Simulation summary

pristine (111) face of Cu2O, ordered monolayer of the carboxylic acid C9H18O2 (R-COOH → RCOO* + H*, R = octyl, H* on a surface anion), 3.23 molecules per nm², 1 per cell; rev-vdW-DF2 (remark: this kind of calculation missed its lab check; such tilts were far too large; a non-stoichiometric surface may be more stable; protons moved, so the layer isn't quite the equation's product; includes a rearrangement of the surface); tilt of the tails from the surface normal 53 degrees
TiSi2 [Cmcm], H trapped at a vacancy of Si, the lowest of the inequivalent Si sites, H next to 3 Ti and 3 Si; r2SCAN (remark: not checked against measurements); binding energy of interstitial H to the vacancy (positive if they attract, without zero-point energy) 1.02 eV; binding energy of interstitial H to the vacancy (positive if they attract, with zero-point energy) 1.07 eV
substitutional Al on the Ga site in freestanding GaTe monolayer; rev-vdW-DF2; most stable charge with Fermi level in mid gap 0.00 e
wurtzite GaN [P63mc], Cu on Ga's site, charge -1, 1 unpaired electron, no free-carrier scattering, 1e20 defects/cm³; PBEsol (partly with r²SCAN force constants) + T-matrix and Boltzmann transport (remark: the same calculation in r2SCAN missed its lab check on dopants that give free carriers; the defect's scattering is probably a little low; leaves out scattering by the defect's spin or reorientation; sensitive to a small gap between the defect's levels); mean phonon-defect scattering rate from the force-constant change alone (1 THz) 19 ns⁻¹; mean phonon-defect scattering rate from the force-constant change alone (1.5 THz) 290 ns⁻¹; mean phonon-defect scattering rate from the force-constant change alone (2 THz) 170 ns⁻¹; mean phonon-defect scattering rate from the force-constant change alone (3 THz) 110 ns⁻¹; mean phonon-defect scattering rate from the force-constant change alone (4 THz) 70 ns⁻¹; mean phonon-defect scattering rate from the force-constant change alone (6 THz) 54 ns⁻¹